First-principles data

Task: estimate the RPBE ΔSCF on r²SCAN+rVV10 geometries result for a surface Rh atom (bonded to 9 Rh, and to C and Ga of the adsorbate; 0.2 Å above the adsorbate-free surface's top heavy atom) beside reacted GaMe3 (split into CH3Ga (on Rh) and 2 × CH3 (on Rh)) on adsorbate-free Rh(111) (coverage 1.01 per nm²) (remark: its lab check passed, but had no case like this; other products may be lower).
Answer: Fermi-referenced Rh 3d5/2 XPS binding energy calibrated to a single measured peak 307.09 eV and Rh 3d5/2 relative binding energy (substrate line set to zero) -0.13 eV